When a neutral Co antisite on the Hf site (Co_Hf) (6-fold site) in Co4Hf3Si4 [Immm] (33-atom simulation cell) is calculated with OFR2, the mean density of states in a window of roughly ±0.4 eV centred on EF is 0.661 states/eV per atom, the spin polarisation near the Fermi level is -6.44 %, the total magnetization of the cell is 2.736 μB and the maximum site-projected spin moment is 1.265 μB.
We ran r2SCAN meta-GGA on a neutral vacant Au site (Va_Au) in AuIr3Ca2Ge4 [P-4m2] (40-atom simulation cell) and found that its mean density of states in a window of roughly ±0.4 eV centred on EF is 0.486 states/eV per atom.
We ran HSE06 hybrid DFT on Zn2CoFeHf8 [I4/mmm] and found that its mean density of states in a window of roughly ±0.4 eV centred on EF is 0.538 states/eV per atom, its spin polarisation near the Fermi level is -10.43 % and its maximum site-projected spin moment is 1.823 μB.
We ran r2SCAN meta-GGA on Si on the Ge site (Si_Ge) in In4La3Ge [I4/mcm] (substitution level 1/4) and found that its mean density of states in a window of roughly ±0.4 eV centred on EF is 0.613 states/eV per atom.
When VTi3S8 [Immm] is calculated with optB86b-vdW+SOC, the mean density of states in a window of roughly ±0.4 eV centred on EF is 0.449 states/eV per atom, the maximum site-projected spin moment is 0.828 μB and the largest single-atom μ_orb (magnitude) is 0.019 μB.
When BiY6Se5 [C2/m] is calculated with HSE06 hybrid DFT, the mean density of states in a window of roughly ±0.4 eV centred on EF is 0.396 states/eV per atom.
When Li on the Ti site (Li_Ti) in NiAs-type titanium monosulfide (substitution level 1/18) is calculated with r2SCAN meta-GGA, the mean density of states in a window of roughly ±0.4 eV centred on EF is 0.657 states/eV per atom.
We ran HSE06 hybrid DFT on a neutral Al antisite on the Ge site (Al_Ge) in Al3PtY3Ge2 [P-62m] (27-atom simulation cell) and found that its mean density of states in a window of roughly ±0.4 eV centred on EF is 0.314 states/eV per atom.
When a neutral Ge self-interstitial (Ge_i) in Hf3Ge [P1] (32-atom simulation cell) is calculated with vdW-DF2, the mean density of states in a window of roughly ±0.4 eV centred on EF is 0.726 states/eV per atom.
When a neutral vacant Sr site (Va_Sr) (next to 6 Pd and 2 Si) in Pd3Sr3Si [P-1] (28-atom simulation cell) is calculated with AM05, the mean density of states in a window of roughly ±0.4 eV centred on EF is 0.456 states/eV per atom.
We ran r2SCAN+D3(BJ) on I substituting for S (next to 3 Mo) in NbMo3S4Se4 [Pmm2] (1 in 16) and found that its mean density of states in a window of roughly ±0.4 eV centred on EF is 0.253 states/eV per atom.
We ran r2SCAN+SOC on Mo substituting for W in Sc2WRh9 [P4/mmm] (1 in 4) and found that its mean density of states in a window of roughly ±0.4 eV centred on EF is 0.824 states/eV per atom.
We ran BEEF-vdW on B substituting for C (next to 3 Mo and 3 Ta) in Ta3MoC2 [P3m1] (1 in 8) and found that its mean density of states in a window of roughly ±0.4 eV centred on EF is 0.337 states/eV per atom.
When CuAu2 [I4/mmm] is calculated with DFT-LDA (remark: doubtful: the cells may differ in a second way, such as a distortion that only some of them made, so their differences needn't come from the stated change), the mean density of states in a window of roughly ±0.4 eV centred on EF is 0.287 states/eV per atom.
When the neutral H interstitial (H_i) in Rb3As2 [C2/c] (30-atom simulation cell) is calculated with DFT-LDA, the mean density of states in a window of roughly ±0.4 eV centred on EF is 0.729 states/eV per atom.
We ran rev-vdW-DF2 on ordered Hf0.5Zr0.5Br2Cl [C2] (remark: doubtful) and found that its mean density of states in a window of roughly ±0.4 eV centred on EF is 0.593 states/eV per atom.
We ran AM05 on Rh5AlTa2 [P4/mmm] (distant pair) and found that its mean density of states in a window of roughly ±0.4 eV centred on EF is 0.371 states/eV per atom.
When a neutral vacant Zn site (Va_Zn) in ZnZr4O2 [P2_1/m] (28-atom simulation cell) is calculated with r2SCAN+D3(BJ)-ATM, the mean density of states in a window of roughly ±0.4 eV centred on EF is 0.479 states/eV per atom.
When Ag3Ga [Pm-3m] is calculated with DFT (PBEsol), the mean density of states in a window of roughly ±0.4 eV centred on EF is 0.328 states/eV per atom.
When a neutral Pt antisite on the Si site (Pt_Si) in PtYSi [Pnma] (24-atom simulation cell) is calculated with SOGGA, the mean density of states in a window of roughly ±0.4 eV centred on EF is 0.476 states/eV per atom.
When Zr on the Ti site (Zr_Ti) in Al2Co4NbTi [P-4m2] (substitution level 1/4) is calculated with DFT (PBEsol), the mean density of states in a window of roughly ±0.4 eV centred on EF is 0.830 states/eV per atom.
We ran DFT (PBEsol) on Cl on the S site (Cl_S) (next to 3 Cu and 1 S) in Cu4NaS4 [P-3m1] (Cl doping level: 6.25%) and found that its mean density of states in a window of roughly ±0.4 eV centred on EF is 0.359 states/eV per atom.
When a neutral vacant O site (Va_O) (3-fold site) in CuCoMgO4 [Imma] (28-atom simulation cell) is calculated with DFT (PBEsol) (remark: doubtful: the moment doesn't fit the electron count, so bands are partly filled on this k-mesh), the mean density of states in a window of roughly ±0.4 eV centred on EF is 0.585 states/eV per atom, the spin polarisation near the Fermi level is -18.75 %, the total magnetization of the cell is 5.438 μB and the maximum site-projected spin moment is 0.706 μB.
When a neutral Ta antisite on the Cu site (Ta_Cu) in CuTa3 [Pm-3n] (32-atom simulation cell) is calculated with r2SCAN+SOC, the mean density of states in a window of roughly ±0.4 eV centred on EF is 0.957 states/eV per atom.